Calculated properties

mercuric sulfate (space group Pmn21, No. 31) | HSE06+D3 | calculated smallest direct band-gap energy E_g,dir 3.87 eV | theoretical density 6.50 g/cm^3 | energy above the lowest-energy combination of other phases -75 meV per atom; vs measured: density 6.47 g/cm³ (orthorhombic, 298 K)